Calculations on Cd₄N₃ (I4/mmm, No. 139) with SevenNet-l3i5 (machine-learned potential) (remark: without LO-TO splitting) yield a highest zone-center phonon frequency of 419 cm⁻¹.

Calculations on LaPdAs (P6̄m2, No. 187) with LDA yield a density of states within about 0.2 eV of the Fermi level of 0.304 states/eV per atom and a mean Fermi velocity of 3.550 10⁵ m/s.

Calculations on ilmenite-type ZnSnO3 (R-3) with rigid-ion Morse (force field) yield a volume of 11.2 Å³ per atom.

With r²SCAN+rVV10, we obtain for Hf2TiSe6 (C2/m) a lattice constant a of 16.47 Å, a lattice constant b of 3.694 Å, a lattice constant c of 7.653 Å, a density of 6.520 g/cm³, a mean distance to the nearest neighbour of 2.609 Å and a β of the conventional cell of 105.9 °.

Calculations on GeCl₃ (R3̄, No. 148) with mTASK (remark: doubtful) yield a mean electron effective mass of 5.62 electron masses.

With PET-OMat-S (machine-learned potential), we obtain for LaZnGa (Imma, No. 74) a lowest optical phonon at the zone centre (negative if imaginary) of 71.72 cm⁻¹.

Calculations on C3H3IN2O3 (P21/m) with r²SCAN+D3(BJ) (remark: doubtful) yield a hole mass (harmonic mean over directions) of 2.098 m_e.

Calculations on AgCuInTe₃ (Cm, No. 8) with GGA-PBEsol yield a formation energy of -0.14 eV per atom.

With r²SCAN, we obtain for HgSnZn₂Te₄ (C2/m, No. 12) a density of states within about 0.2 eV of the Fermi level of 0.202 states/eV per atom.

With HSE, we obtain for Rb₂CuCrCl₆ (P3̄m1, No. 164) (spins up-up-down) a largest spin moment on one atom of 2.738 μB and an energy relative to the parallel start of 0.467 meV per Cr atom.

Calculations on C26H8Br2F14N2O4 (P-1) with HSE06+D3 yield a theoretical band gap of 2.55 eV.

Calculations on C16H4F6P2Se2 (P-1) with rVV10 (remark: without LO-TO splitting) yield a highest zone-center phonon frequency of 3150 cm⁻¹.

With SevenNet-l3i5 (machine-learned potential), we obtain for Cd₅PbS₃Se₃ (P3m1, No. 156) a formation energy of -0.58 eV per atom.

With SCAN, we obtain for MnScSb2 (P-3m1) a density of states within about 0.2 eV of the Fermi level of 0.443 states/eV per atom, a mean Fermi velocity of 5.167 10⁵ m/s, a spin polarisation near the Fermi level of 66.95 % and a largest spin moment on one atom of 3.956 μB.

Calculations on InAl4N2P3 (R3m) (+2% biaxial strain in the (0001) plane) with HSE yield a volume of 17.7 Å³ per atom.

Calculations on CrCo2Ge (Fm-3m) (-1.5% biaxial strain in the (110) plane) with MS2 yield a density of states within about 0.2 eV of the Fermi level of 0.377 states/eV per atom, a mean Fermi velocity of 3.498 10⁵ m/s, a spin polarisation near the Fermi level of 99.96 %, a largest spin moment on one atom of 2.009 μB, an energy relative to the unstrained cell of 8.106 meV/atom and a mean in-plane stress, positive in tension of -7.439 GPa.

With GGA-PBEsol, we obtain for Mg3MoN4 (Pmn21) (+0.75% biaxial strain in the (010) plane) (remark: doubtful) a mean electron effective mass of 2.63 electron masses.

Calculations on ReMoPBi₃ (Cm, No. 8) with MGGAC yield a density of states within about 0.2 eV of the Fermi level of 0.615 states/eV per atom.

With AM05, we obtain for Ca₂TiO₄ (P4₁22, No. 91) (+1.5% uniaxial strain along [001]) a theoretical band gap of 3.25 eV.

With MACE-MPA-0 (machine-learned potential), we obtain for ZrCoNi (Cmcm, No. 63) (on the lattice of TaCoNi) a bulk modulus of 242 GPa.

With rVV10, we obtain for K₃Ag₃SbAs (R3m, No. 160) (at 6 GPa) a volume of 25.1 Å³ per atom.

With HSE, we obtain for La12PdAuIn4 (P-62m) a volume of 32.4 Å³ per atom.

With LAK, we obtain for ScPO₄ (P6₂22, No. 180) (remark: doubtful) a hole mass (harmonic mean over directions) of 2.496 m_e.

With r²SCAN, we obtain for FeAgO₄ (I4̄, No. 82) (remark: doubtful) a spin polarisation near the Fermi level of 62.43 %.